First-principles data

| formula | system | functional | remark | binding energy Eb of the ruthenium 3d5/2 level with respect to the Fermi energy after calibration to one experimental line [eV] | ruthenium 3d5/2 core-electron binding energy shift (ΔCEBE) from the same level in the substrate [eV] |
|---|---|---|---|---|---|
| clean Ru(0001) surface | surface Ru atom (bonded to H and 9 Ru; level with the adsorbate-free surface's top heavy atom; one of 4 alike) beside reacted SiH3(NMe2) (split into C2H6NSi (on Ru) and 3 × H (on Ru)), areal coverage of 0.99 per square nanometer | PBEsol ΔSCF on r²SCAN+rVV10 geometries | its lab check passed, but had no case like this; other products may be lower | 279.71 | -0.28 |